CCSD(T)//ωB97X-D3(BJ) gives the gas-phase dissociative electron attachment e⁻ + BClBr → BCl + Br⁻ (remark: not checked against measurements) a thermodynamic energy threshold E$_{thr}$ at 0 K of -0.75 eV.